Computed values

[Al(C<sub>5</sub>H<sub>7</sub>O<sub>2</sub>)(H<sub>2</sub>O)<sub>4</sub>]²⁺ dissolved in water, octahedral, singlet, ligand bound by 2 carbonyl O; ligand, in any protonation state: acetylacetonate by B3LYP-D4/C-PCM with 12 explicit outer waters -> mean bond length from Al to the ligand's carbonyl O 1.888 Å, average Al–OH₂ bond length 1.906 angstrom, number of H-bonds donated by the solute to the outer waters 8, number of H-bonds accepted by the solute from the outer waters 2